OH-terminated α-cristobalite SiO<sub>2</sub>(101) with 4.9 single Si-OH groups per nm², band of the O-H stretch of weakly hydrogen-bonded OH bonded to Hf and Si (one mode per cell) at the reacting site after the step B-O-H* + HfCl4 → B-O-HfCl3* + HCl (earlier: BCl3 binds at O-H and loses Cl as HCl, then H2O replaces the grafted group's Cl with OH, releasing HCl (twice)), 1.6 nm² cell
functional: r²SCAN+rVV10
remark: the product may have lower forms
average length of the bonds undergoing the stretching vibration: 0.974 Å
Cartesian spring constant between the bonded atoms along the internuclear axis: 43.9 eV/Å²
HB length (H...Cl): 2.35 Å